Calculated properties

crystal  symmetry  case  method  remark  minimum Co–Co separation [Å]
CoCr7  P4/mmm  middle dopant pair  r2SCAN  doubtful  4.142
CoHf6N2Zn5  Cm  near configuration  r2SCAN  -  2.588
Al7CoIr8  Fd-3m  large pair separation  r2SCAN  -  5.175
CoLa6Pt5Sc3  C2/m  large pair separation  r2SCAN  -  5.327
CoGa4Mg2Pd7Sc2  C2  middle dopant pair  r2SCAN  -  4.376
Co2Mn27  Cm  near configuration  r2SCAN  doubtful  2.825